Computed values

DFT (PBEsol) predicts that NiB2 (Pmmn) has a density of states within about 0.2 eV of the Fermi level of 0.357 states/eV per atom.
HSE06+D3 predicts that triclinic GaBrCl2 (P1) (on the lattice of InBrCl2) has a mean distance to the nearest neighbour of 2.449 Å and a mean distance from the Ga site to its 6 nearest neighbours of 2.477 Å.
AM05 gives Ag2HgGeS2Se2 (Fmm2) a volume of 24.4 Å³/atom.
DFT (PBEsol) predicts that cubic NbPdCu4 (F-43m) has a resistivity at 300 K of 45.7 μΩ cm.
DFT (LDA) gives hexagonal BaCdOSe (P63mc) an elastic constant C13 of 40.16 GPa, an elastic constant C33 of 64.27 GPa, an elastic constant C44 of 25.44 GPa, a Poisson's ratio (Hill average) of 0.325, a longitudinal speed of sound in a polycrystal of 3.803 km/s and a transverse speed of sound in a polycrystal of 1.936 km/s.
DFT (r2SCAN) gives rhombohedral RbCa2O6At (R-3) (on the lattice of RbSr2O6At) a static dielectric constant of 10.1.
DFT (PBEsol) predicts that tetragonal K2HgSnSe4 (I-42m) (at 4 GPa) (remark: without LO-TO splitting) has a highest zone-center phonon of 243 cm-1.
DFT (PBEsol) predicts that trigonal Cu2Al3 (P-3m1) (+2% uniaxial strain along [11-20], other dimensions held) has a density of states within about 0.2 eV of the Fermi level of 0.264 states/eV per atom, an energy relative to the unstrained cell of 3.353 meV/atom and a uniaxial stress, positive in tension of 3.502 GPa.
PET-OMAD-S (machine-learned potential) gives orthorhombic magnesium silicon nitride (+1.5% biaxial strain in the (100) plane) an energy relative to the unstrained cell of 5.037 meV/atom and a mean in-plane stress, positive in tension of 4.983 GPa.
PET-OMat-S (machine-learned potential) gives tetragonal Ti4WCo3 (P4/mmm) a bulk modulus of 163 GPa.
DFT (PBEsol) gives orthorhombic Au3Si (Pmm2) a density of states within about 0.2 eV of the Fermi level of 0.295 states/eV per atom and a mean Fermi velocity of 9.424 10⁵ m/s.
DFT (r2SCAN) predicts that orthorhombic Hf2ZrAu3Ag3Zn3 (Imm2) has a density of states within about 0.4 eV of the Fermi level of 0.372 states/eV per atom, a highest zone-centre vibration of the computed cell of 187.2 cm⁻¹ and an energy of mixing from HfAuAgZn and ZrAuAgZn in the F-43m structure of -0.358 meV/atom.
DFT (PBEsol) predicts that cubic TaNb6Zn (Pm-3) (remark: doubtful) has an electron-phonon coupling constant λ of 1.302 and an electrons' mean free path at 300 K of 1.370 nm.
hybrid DFT (HSE06) gives monoclinic Hf2ZrTi3N6 (C2/m) a density of states within about 0.4 eV of the Fermi level of 0.316 states/eV per atom.
DFT (LDA) gives rhombohedral Pd2CuSn4 (R-3m) (at 4 GPa) a density of states within about 0.2 eV of the Fermi level of 0.355 states/eV per atom.
MS1 gives orthorhombic In4NSb3 (Pmm2) a density of states within about 0.2 eV of the Fermi level of 0.119 states/eV per atom.